Calculated properties

| compound | space group | method | result |
|---|---|---|---|
| orthorhombic Ba₃Au | Pnma | r²SCAN | mean Bader charge (Ba) 0.62 e; mean Bader charge (Au) -1.87 e |
| orthorhombic AgAl₂OCl₅ | Pbca | r²SCAN | mean Bader charge (Ag) 0.64 e; mean Bader charge (Al) 2.50 e; mean Bader charge (O) -1.73 e; mean Bader charge (Cl) -0.78 e |
| triclinic C₁₂H₉AuCl₃N₃ | P1̄ | r2SCAN+rVV10 | mean Bader charge (Au) 0.82 e; mean Bader charge (C) 0.30 e; mean Bader charge (N) -1.34 e; mean Bader charge (H) 0.11 e; mean Bader charge (Cl) -0.46 e |
| Zr3Cu4Ga4 | Immm | r²SCAN | mean Bader charge (Zr) 1.52 e; mean Bader charge (Cu) -0.48 e; mean Bader charge (Ga) -0.66 e |
| monoclinic K₂ThO₃ | C2/m | r²SCAN | mean Bader charge (K) 0.81 e; mean Bader charge (Th) 2.63 e; mean Bader charge (O) -1.42 e |
| rhombohedral Pb₃Bi₂Se₆ | R3̄m | r2SCAN+rVV10 | mean Bader charge (Pb) 0.94 e; mean Bader charge (Bi) 1.11 e; mean Bader charge (Se) -0.84 e |
| Y3Ni2B2N3 | I4/mmm | r²SCAN | mean Bader charge (Y) 1.93 e; mean Bader charge (Ni) -0.20 e; mean Bader charge (B) 0.44 e; mean Bader charge (N) -2.09 e |
| triclinic BiSe₂Br₄ | P1̄ | r2SCAN+rVV10 | mean Bader charge (Bi) 1.51 e; mean Bader charge (Se) 0.28 e; mean Bader charge (Br) -0.52 e |
| hexagonal Ti₃Cu₄Si₂ | P6̄2m | r²SCAN | mean Bader charge (Ti) 1.39 e; mean Bader charge (Cu) -0.53 e; mean Bader charge (Si) -1.02 e |
| tetragonal ScVPd₆ | P4/mmm | r²SCAN | mean Bader charge (Sc) 1.66 e; mean Bader charge (V) 1.29 e; mean Bader charge (Pd) -0.49 e |
| rhombohedral CaHfAs₂ | R3̄m | r²SCAN | mean Bader charge (Ca) 1.41 e; mean Bader charge (Hf) 1.89 e; mean Bader charge (As) -1.65 e |
| Hf4C2SeS | P-6m2 | r²SCAN | mean Bader charge (Hf) 1.83 e; mean Bader charge (C) -2.29 e; mean Bader charge (Se) -1.32 e; mean Bader charge (S) -1.43 e |
| orthorhombic LaMgGa₃ | Cmcm | r²SCAN | mean Bader charge (La) 1.44 e; mean Bader charge (Mg) 1.49 e; mean Bader charge (Ga) -0.98 e |
| monoclinic Na₃MnSb₂Se₆ | C2/m | r²SCAN | mean Bader charge (Na) 0.85 e; mean Bader charge (Mn) 1.20 e; mean Bader charge (Sb) 1.12 e; mean Bader charge (Se) -1.00 e |
| Li2Te2O5 | Pccn | r²SCAN | mean Bader charge (Li) 0.90 e; mean Bader charge (Te) 2.36 e; mean Bader charge (O) -1.30 e |
| InGaAl2Br8 | P-3m1 | r2SCAN+rVV10 | mean Bader charge (In) 0.79 e; mean Bader charge (Ga) 0.75 e; mean Bader charge (Al) 2.36 e; mean Bader charge (Br) -0.78 e |
| Sc4HfAs5 | Immm | r²SCAN | mean Bader charge (Sc) 1.66 e; mean Bader charge (Hf) 1.83 e; mean Bader charge (As) -1.69 e |
| orthorhombic Y₂TiSnO₇ | Imma | r²SCAN | mean Bader charge (Y) 2.28 e; mean Bader charge (Ti) 2.39 e; mean Bader charge (Sn) 2.59 e; mean Bader charge (O) -1.36 e |
| monoclinic Ba₂Ru₂As₂N | C2/m | r²SCAN | mean Bader charge (Ba) 1.27 e; mean Bader charge (Ru) 0.08 e; mean Bader charge (As) -0.75 e; mean Bader charge (N) -1.19 e |
| orthorhombic LaNiAl₄ | Cmcm | r²SCAN | mean Bader charge (La) 1.19 e; mean Bader charge (Ni) -3.37 e; mean Bader charge (Al) 0.55 e |
| monoclinic C₁₆H₂₀O₃S | Cc | r2SCAN+rVV10 | mean Bader charge (C) 0.01 e; mean Bader charge (H) 0.06 e; mean Bader charge (O) -1.33 e; mean Bader charge (S) 2.57 e |
| BaTaF7 | Pa-3 | r²SCAN | mean Bader charge (Ba) 1.80 e; mean Bader charge (Ta) 3.29 e; mean Bader charge (F) -0.73 e |
| monoclinic C₄H₄N₆O₅ | P2₁/c | r2SCAN+rVV10 | mean Bader charge (C) 1.08 e; mean Bader charge (H) 0.52 e; mean Bader charge (O) -0.53 e; mean Bader charge (N) -0.63 e |
| Ca4Rh2Zn3 | C2/m | r²SCAN | mean Bader charge (Ca) 1.22 e; mean Bader charge (Rh) -1.55 e; mean Bader charge (Zn) -0.59 e |